Q: What does HISS give for TaRh2B4 [Immm] (ε_[001] = -0.75%, uniaxial)?
A: The density of states within about 0.2 eV of the Fermi energy is 0.163 states/eV per atom, the strain-induced change in total energy is 0.895 meV atom⁻¹ and the uniaxial stress σ (positive in tension) is -4.062 GPa.

Task: estimate the DFT (r2SCAN) result for AuBO2 [I-42d].
Answer: theoretical density 10.48 g/cm^3, average nearest-neighbour interatomic distance 1.740 Å, unit cell dimension a 4.688 Å, c 6.914 Å and average of the 4 shortest interatomic distances from the Au site 2.452 Å

Q: What does HSEsol give for Co3Cd2B2 [Cmmm]?
A: The total magnetic moment per atom is 0.55 Bohr magnetons per atom.

Q: What does TPSS give for Ni2Bi [Fd-3m]?
A: The V/N is 15.4 Å3/atom.

Q: What does r²SCAN+rVV10+SOC give for Mg2Cd4SeTe5 [P3m1]?
A: The computed band-gap energy is 0.81 eV.

Q: What does DFT (LDA) give for ordered Zr0.5Ti0.25Hf0.25N [I4/mmm] (remark: doubtful: it includes the strain energy of another functional's geometry)?
A: The ΔE_f is -2.15 eV atom⁻¹.

Q: What does evGW0@r²SCAN give for Na2MoF5 [P4/mmm] (remark: not the ground state)?
A: The computed band-gap energy is 4.62 eV.

Q: What does OFR2 give for Ti2RhPtGe2 [P-6m2]?
A: The density of states within about 0.2 eV of the Fermi energy is 0.628 states/eV per atom.

Q: What does hybrid DFT (HSE06) give for IrSn [Cmcm]?
A: The density of states within about 0.4 eV of the Fermi energy is 0.322 states/eV per atom and the ω_max(Γ) of the simulation cell is 205.7 cm⁻¹.

Q: What does PET-OMAD-S (machine-learned potential) give for LuCuGa [P63/mmc] (remark: without LO-TO splitting)?
A: The highest phonon wavenumber at q = 0 (without LO–TO splitting) is 206 cm⁻¹.

Task: estimate the DFT (PBEsol) result for B2CSe [I-42d].
Answer: single-crystal elastic constant C13 108.6 GPa, single-crystal elastic constant C33 407.8 GPa, single-crystal elastic constant C44 213.8 GPa, VRH Poisson's ratio 0.147, longitudinal wave speed c_L in a polycrystal 9.609 km s⁻¹ and transverse sound velocity v_t of the polycrystalline aggregate 6.180 km s⁻¹

Task: estimate the DFT (PBEsol) result for Cd3S2Te [P3m1].
Answer: computed band-gap energy 0.00 eV

Task: estimate the DFT (r2SCAN) result for AuSb2 [Pnnm] (using the PdSb2 cell parameters).
Answer: average nearest-neighbour interatomic distance 2.681 Å and average of the 6 shortest interatomic distances from the Au site 2.697 Å

Q: What does DFT (PBEsol) give for Sc6YBiO12 [R-3]?
A: The ΔE_f is -3.21 eV atom⁻¹.

Task: estimate the DFT (r2SCAN) result for Zr2MgIn [Pmmm].
Answer: V/N 22.0 Å3/atom

Task: estimate the hybrid DFT (HSE06) result for Ti2MoC2Si [P-6m2].
Answer: computed band-gap energy 0.00 eV